[r²SCAN] BaSn₂P₂ [R3̄m, no. 166]: bulk modulus B0 = 44 GPa
[r²SCAN] CsAsTeO₆ [P312, no. 149]: optical dielectric constant calculated with r2SCAN = 2.95
[r²SCAN] Nd₄Rh₂Hg₅ [P2/m, no. 10], (0 0 1) face: surface energy σ = 0.71 J m-2
[the Bethe-Salpeter equation for an X-ray absorption spectrum (on r2SCAN's bands)] coesite (SiO2) [C2/c] (remark: at one of O's 5 sites): σ_abs at the first O K-edge XAS peak (BSE) = 2.53 Mb
[r2SCAN+U] Ni5(SeO3)4Br2 [P-1]: maximum on-site magnetic moment = 1.69 μB, magnetization = 0.00 T, energy change from FM to the most stable non-FM ordering = -9 meV per magnetic atom
[r2SCAN+U, from the elastic constants] LaCu₃Cr₄O₁₂ [Im3̄, no. 204]: polycrystalline longitudinal sound velocity = 7.91 km/s, polycrystalline transverse sound velocity = 4.46 km/s, Debye temperature (TD) derived from the elastic tensor = 690 K
[r²SCAN] Y₂CuTe [Cmcm, no. 63]: formation energy = -0.87 eV/atom
[r2SCAN, for its lowest face] Ba₂CaP₂ [Cmc2₁, no. 36]: γs = 0.56 J m-2, ionisation energy (IE) for this crystal face = 3.04 eV